DFT results

pair of neutral Ne and Br atoms in vacuum, lowest-energy electronic solution found, vs. two non-interacting atoms by scalar-relativistic r2SCAN (remark: not checked against measurements) -> interaction energy (1.6 Å apart) 5.825 eV, interaction energy (1.8 Å apart) 2.763 eV, interaction energy (2 Å apart) 1.262 eV, interaction energy (2.2 Å apart) 0.551 eV, interaction energy (2.4 Å apart) 0.224 eV, interaction energy (2.6 Å apart) 0.079 eV
non-crystalline InGaZnO4, Ga atom (neighbours O at 1.82, 1.85, 1.86 and 1.92 Å; nearest metal Zn at 2.86 Å; 4.12 Å from the defect) at an O vacancy (charge +1; the missing O was bonded to 2 In and 1 Ga; nearest metals In at 1.7 Å, Ga at 1.9 Å, In at 2.3 Å, Ga at 3.7 Å and Ga at 3.7 Å) by HSE06 on r2SCAN geometries (remark: not checked against measurements; a learned potential made the glass; this method's Ga and In couplings were 30 to 70% too small in two measured radicals; the isotropic part lacks core polarization; this form is never the stable one in HSE06) -> isotropic ⁶⁹Ga hyperfine coupling 59.3 MHz, principal ⁶⁹Ga hyperfine value (smallest in size) 56.4 MHz, principal ⁶⁹Ga hyperfine value (middle in size) 56.7 MHz, principal ⁶⁹Ga hyperfine value (largest in size) 64.9 MHz